Computed values

At the r2SCAN on HSE06 geometries level, Zn on Si's site next to Zn on Si's site in diamond cubic Si (space group Fd-3m) (charge 0, spin 1, about D3d symmetry, nucleus: Si with 4 Si at 2.36 Å, 4.42 Å from the atom with the most spin, mean of 6 alike) (remark: the ground state is unsure; probably depends on the cell's size; the isotropic part lacks core polarization) shows a Fermi-contact hyperfine coupling a for silicon-29 of 0.52 MHz and a ²⁹Si anisotropic hyperfine parameter b (with A∥ = a + 2b) of -0.26 MHz.
According to r2SCAN on HSE06 geometries, a vacancy of C next to a vacancy of Si in 4H-SiC (space group P63mc) (4H polytype, charge 0, spin 1, on the hexagonal site of Si and the quasi-cubic site of C, about Cs symmetry, nucleus: Si with 4 C at 1.83 to 1.90 Å, 1.83 Å from the atom with the most spin, mean of 2 alike) (remark: the ground state is unsure; the isotropic part lacks core polarization) has a Fermi-contact hyperfine coupling a for silicon-29 of 9.10 MHz and a ²⁹Si anisotropic hyperfine parameter b (with A∥ = a + 2b) of -0.37 MHz.